DFT results

Q: What does GGA-PBEsol give for the band of the O-H stretch of OH bonded to Hf (the lower in wavenumber of 2 such; one mode per cell) at the reacting site after the step Hf-O-H* + Ti(OMe)4 → Hf-O-Ti(OMe)3* + MeOH (earlier: HfCl4 binds at O-H and loses Cl as HCl, then H2O replaces the grafted group's Cl with OH, releasing HCl (three times)) on α-cristobalite SiO2(101) surface with 4.9 single silanol groups per nm² (1.6 nm² supercell) (remark: not checked against measurements; the product may have lower forms)?
A: The per-cell infrared absorption intensity for light polarized normal to the surface is 4.3 km/mol.

Q: What does ωB97M-V/SMD//B3LYP-D4 with no outer waters give for [Cu(C2H8N2)3]²⁺ dissolved in water (octahedral, doublet, ligand bound by 6 amine N; ligand, in any protonation state: ethylenediamine)?
A: The lowest Cu–N_amine Wiberg bond index is 0.07 and the maximal Wiberg bond index from Cu to a ligand amine N atom is 0.21.